{"formula": "In2AlAs2Sb", "sg": "I-4m2, tetragonal", "xc": "r²SCAN", "a-axis lattice constant [angstrom]": 4.315, "lattice parameter c [angstrom]": 18.32}
{"formula": "Mo3Ir", "sg": "Pm-3n, cubic", "case": "rhodium substituting for iridium, site fraction 1/8", "xc": "r²SCAN", "a-axis lattice constant [angstrom]": 4.966, "average bond length at the dopant site (12 nearest neighbors) [angstrom]": 2.775, "ΔV_atom/V_atom [%]": -0.093}
{"formula": "CdAs2 (cadmium diarsenide)", "sg": "I4_122, tetragonal", "xc": "HSE06", "a-axis lattice constant [angstrom]": 8.066, "lattice parameter c [angstrom]": 4.703, "lab value": "a = 7.954, c = 4.678 Å (tetragonal, 300 K)"}
{"formula": "CuTa2O6 (copper(II) tantalate)", "sg": "Immm, orthorhombic", "xc": "r²SCAN", "a-axis lattice constant [angstrom]": 7.452, "b lattice parameter [angstrom]": 7.548, "lattice parameter c [angstrom]": 7.563}
{"formula": "ordered Cd0.8Hg0.2S0.8Se0.2", "sg": "Imm2, orthorhombic", "xc": "HSE06", "a-axis lattice constant [angstrom]": 4.207, "b lattice parameter [angstrom]": 4.207, "lattice parameter c [angstrom]": 29.67, "crystal density [g/cm³]": 5.424, "mean distance to the closest neighbouring atom [angstrom]": 2.564, "shortest interatomic distance d_min [angstrom]": 2.552}
{"formula": "UAs2 (uranium diarsenide)", "sg": "Pnma, orthorhombic", "xc": "GGA-PBEsol", "a-axis lattice constant [angstrom]": 7.011, "b lattice parameter [angstrom]": 3.821, "lattice parameter c [angstrom]": 9.248, "crystal density [g/cm³]": 10.40, "mean distance to the closest neighbouring atom [angstrom]": 2.764, "shortest interatomic distance d_min [angstrom]": 2.580}
{"formula": "ordered ZnSn0.5Ge0.5P2", "sg": "I-4, tetragonal", "case": "copper substituting for zinc (site 2 of 2), Cu doping level: 6.25%", "xc": "r²SCAN", "a-axis lattice constant [angstrom]": 5.534, "lattice parameter c [angstrom]": 11.04, "average bond length at the dopant site (4 nearest neighbors) [angstrom]": 2.294, "ΔV_atom/V_atom [%]": -0.506}
{"formula": "YNiAl5", "sg": "P4/mmm, tetragonal", "case": "hafnium substituting for yttrium, site fraction 1/4", "xc": "r²SCAN", "a-axis lattice constant [angstrom]": 4.173, "lattice parameter c [angstrom]": 6.758, "average bond length at the dopant site (12 nearest neighbors) [angstrom]": 2.910, "ΔV_atom/V_atom [%]": -1.972}